With r2SCAN meta-GGA, we obtain for the cobalt nickel silicide CoNiSi4 (space group R-3m) a D(E) averaged from about 0.4 eV below to about 0.4 eV above E_F of 0.167 states/eV per atom.
With revPBE, we obtain for AgCu2Sn intermetallic (space group Pmm2) a D(E) averaged from about 0.4 eV below to about 0.4 eV above E_F of 0.267 states/eV per atom.
Calculations on an atomically thin sheet of PtTiSe3Te with r2SCAN meta-GGA yield a D(E) averaged from about 0.4 eV below to about 0.4 eV above E_F of 0.172 states/eV per atom.
Calculations on Vac_In⁰ in Y2Tl5In intermetallic (space group I4/mmm) (cell size N_atoms = 32) with r2SCAN meta-GGA yield a D(E) averaged from about 0.4 eV below to about 0.4 eV above E_F of 0.482 states/eV per atom.
Calculations on NbTiCN (space group P4/mmm) with DFT (PBE) yield a D(E) averaged from about 0.4 eV below to about 0.4 eV above E_F of 0.395 states/eV per atom.
Calculations on Ru_Ir in A15 IrCr3 (dopant: Ru, 25%) with DFT (PBEsol) yield a D(E) averaged from about 0.4 eV below to about 0.4 eV above E_F of 1.349 states/eV per atom.
Calculations on RuNiSi4 (space group P4/mmm) with revPBE yield a D(E) averaged from about 0.4 eV below to about 0.4 eV above E_F of 0.358 states/eV per atom.
Calculations on NiCdAl4 (space group C2/m) with DFT (PBEsol) yield a D(E) averaged from about 0.4 eV below to about 0.4 eV above E_F of 0.324 states/eV per atom.
Calculations on L10 ZnPt with SCAN yield a D(E) averaged from about 0.4 eV below to about 0.4 eV above E_F of 0.204 states/eV per atom.
With DFT (PBE), we obtain for tetragonal Nb4N3 a D(E) averaged from about 0.4 eV below to about 0.4 eV above E_F of 0.410 states/eV per atom.
Calculations on the cesium thallium bromide CsTlBr3 (space group Pm-3m) with DFT-LDA yield a D(E) averaged from about 0.4 eV below to about 0.4 eV above E_F of 0.184 states/eV per atom.
Calculations on Pd3Cu (space group I4/mmm) with DFT (PBEsol) (remark: doubtful) yield a D(E) averaged from about 0.4 eV below to about 0.4 eV above E_F of 1.054 states/eV per atom.
With DFT-LDA, we obtain for Mo3TiC2N2 (space group P3m1) a D(E) averaged from about 0.4 eV below to about 0.4 eV above E_F of 0.457 states/eV per atom and a maximum site-projected spin moment of 0.000 μ_B.
Calculations on Al_Cu⁰ (site 1 of 2) in Cu3Al5 intermetallic (space group Pmm2) (cell size N_atoms = 32) with DFT (PBE) yield a D(E) averaged from about 0.4 eV below to about 0.4 eV above E_F of 0.339 states/eV per atom.
Calculations on Vac_Ti⁰ in zirconium titanium nitride ZrTi2N3 (space group I4/mmm) (cell size N_atoms = 30) with r²SCAN+D3(BJ) yield a D(E) averaged from about 0.4 eV below to about 0.4 eV above E_F of 0.271 states/eV per atom.
With DFT (PBE), we obtain for the tantalum niobium carbide TaNb2C3 (space group P2/m) a D(E) averaged from about 0.4 eV below to about 0.4 eV above E_F of 0.345 states/eV per atom.
With DFT (PBEsol), we obtain for AuAg intermetallic (space group R-3m) a D(E) averaged from about 0.4 eV below to about 0.4 eV above E_F of 0.278 states/eV per atom.
Calculations on the yttrium ruthenium silicide YRu2Si2 (space group I4/mmm) with BLYP yield a D(E) averaged from about 0.4 eV below to about 0.4 eV above E_F of 0.478 states/eV per atom.
Calculations on Zn_Al in AgSb2AlTe5 (space group P3m1) (substitution level 1/4) with r²SCAN+rVV10 yield a D(E) averaged from about 0.4 eV below to about 0.4 eV above E_F of 0.212 states/eV per atom.
Calculations on Ir_Os in hcp Os (substitution level 1/36) with r2SCAN meta-GGA yield a D(E) averaged from about 0.4 eV below to about 0.4 eV above E_F of 0.565 states/eV per atom.
With DFT (PBEsol), we obtain for a neutral Mo vacancy (site 2 of 2) in delta-MoN (space group P63mc) (32-atom cell) a D(E) averaged from about 0.4 eV below to about 0.4 eV above E_F of 0.434 states/eV per atom.
With DFT (PBEsol), we obtain for Vac_Si⁰ (5-fold site) in lanthanum iridium silicide LaIrSi3 (space group I4mm) (cell size N_atoms = 45) a D(E) averaged from about 0.4 eV below to about 0.4 eV above E_F of 0.322 states/eV per atom.
Calculations on Vac_Hf⁰ in hafnium tungsten titanium oxide Hf2WTiO8 (space group Cmmm) (cell size N_atoms = 24) with DFT (PBE) (remark: doubtful) yield a D(E) averaged from about 0.4 eV below to about 0.4 eV above E_F of 0.000 states/eV per atom.
Calculations on the niobium tungsten carbide NbWC (space group P3m1) with DFT (PBEsol) yield a D(E) averaged from about 0.4 eV below to about 0.4 eV above E_F of 0.376 states/eV per atom.
With vdW-DF-cx, we obtain for LaBi2 (space group Cmce) (remark: doubtful) a D(E) averaged from about 0.4 eV below to about 0.4 eV above E_F of 0.442 states/eV per atom.
With RPBE, we obtain for Nb_Si⁰ in niobium silicide NbSi2 (space group P3_212) (cell size N_atoms = 27) a D(E) averaged from about 0.4 eV below to about 0.4 eV above E_F of 0.351 states/eV per atom.
Calculations on the hafnium titanium nitride HfTi4N5 (space group R-3m) with DFT (PBEsol) yield a D(E) averaged from about 0.4 eV below to about 0.4 eV above E_F of 0.382 states/eV per atom.
Calculations on B_C in zirconium carbide ZrC (space group P6_3/mmc) (substitution level 1/16) with DFT-LDA yield a D(E) averaged from about 0.4 eV below to about 0.4 eV above E_F of 0.162 states/eV per atom.
Calculations on La8Sn5Pb intermetallic (space group I-4) with DFT (PBEsol) yield a D(E) averaged from about 0.4 eV below to about 0.4 eV above E_F of 0.699 states/eV per atom and an energy of mixing ΔE_mix (reference states: La4Pb3 and La4Sn3, both in space group I-43d) of -0.062 meV/atom.
With r2SCAN meta-GGA, we obtain for Si2CGe (space group P6_3mc) a D(E) averaged from about 0.4 eV below to about 0.4 eV above E_F of 0.168 states/eV per atom.
With DFT (PBEsol), we obtain for the vanadium iron cobalt nitride VFe2CoN (space group Pmmm) (remark: doubtful) a D(E) averaged from about 0.4 eV below to about 0.4 eV above E_F of 0.902 states/eV per atom, an electron spin polarization in an energy window around E_F of -11.58 %, a maximum site-projected spin moment of 2.243 μ_B and an energy of mixing ΔE_mix (reference states: VFe3N and VCo3N, both in space group P4/mmm) of -19.89 meV/atom.
Calculations on Nb_Zr (next to 3 Ge and 4 Si) in Zr2SiGe (space group P2_1/m) (dopant: Nb, 25%) with DFT (PBEsol) yield a D(E) averaged from about 0.4 eV below to about 0.4 eV above E_F of 0.398 states/eV per atom.